Simulation summary

Compound  Symmetry  System  Functional  Remark  Result  experiment
diamond (carbon)  -  (001) in-plane biaxial strain of -1.6%  PET-OMat-S (machine-learned potential)  -  elastic strain energy 10.63 meV/atom; ⟨σ∥⟩ (tension positive) -18.94 GPa  -
ordered Zn0.75Cd0.25S  No. 215  -  DFT-PBE  -  cell volume per atom 21.5 Å³/atom  -
AgCuAl2  No. 225  -  DFT-PBEsol  -  cell volume per atom 14.6 Å³/atom  -
B2 MgAg  No. 221  at 5 GPa  DFT-PBEsol  without LO-TO splitting  highest phonon wavenumber at q = 0 (without LO–TO splitting) 233 cm-1  -
β1-trinickel silicide  -  -  DFT-r2SCAN  doubtful  λ 0.125; conduction-electron mean free path at room temperature 9.306 nm  -
ordered Sc0.5In0.5N  No. 160  +1.5% axial strain in the [11-20] direction  DFT-PBE  -  theoretical minimum vertical band gap 1.210 eV  -
2H-tin disulfide  -  (0001) in-plane biaxial strain of -1%  PBE+D3(BJ)  -  B0 38 GPa  unstrained SnS2 (P-3m1): bulk modulus 27.9 GPa
Ca3Ga3Sn2GeH3  No. 146  -  PET-OMAD-S (machine-learned potential)  -  cell volume per atom 18.6 Å³/atom  -